First-principles data

crystal; space group; case; method; highest power factor over relaxation time (300 K) [×10¹⁰ W/(m K² s)]; highest power factor over relaxation time (600 K) [×10¹⁰ W/(m K² s)]; highest power factor over relaxation time (900 K) [×10¹⁰ W/(m K² s)]
TmH₃; #165; electron transport; HSE06; 2.6; 7.2; 13
tetragonal NdVO₄; -; p-type conduction; HSE06; 28; 53; 63
SrLaScO₄; #36; electron transport; HSE06 + spin-orbit coupling; 6.9; 23; 42
KCuZrSe3; Cmcm; holes; HSE06 + spin-orbit coupling; 6.4; 14; 22